zinc blende GeSi, point defect Ir_Ge, ordered cell, neutral defect with 1 unpaired spin / HSE06 (remark: from a small supercell, whose images affect the defect strongly) / Ir–Si distance to the 4 nearest Si neighbors 2.31 angstrom / spring constant along the Ir–Si axis for each of the 4 nearest Si atoms 10.6 eV/Å²